amorphous Ga-Zn oxide (Ga:Zn = 2:1), O atom (bonded to 2 Ga and 1 Zn; 2.53 Å from the defect) at interstitial H (charge -1; as a hydroxyl; nearest metals Ga at 2.4 Å, Zn at 2.4 Å, Zn at 2.5 Å, Ga at 3.0 Å and Ga at 3.4 Å)
functional: LAK on r2SCAN geometries
remark: such values missed their lab check; a learned potential made the glass; metals trap two of the electrons; includes a lasting rearrangement of the glass
¹⁷O QCC (C_Q): 2.96 MHz

amorphous ternary oxide containing indium and gallium in a mole ratio of 1 to 2, O atom (bonded to 3 Ga; 3.39 Å from the defect) at interstitial H (charge +1; as a hydroxyl; nearest metals Ga at 2.6 Å, Ga at 2.6 Å, Ga at 2.7 Å, Ga at 3.1 Å and In at 3.3 Å)
functional: LAK on r2SCAN geometries
remark: such values missed their lab check; a learned potential made the glass; includes a lasting rearrangement of the glass
¹⁷O QCC (C_Q): 5.06 MHz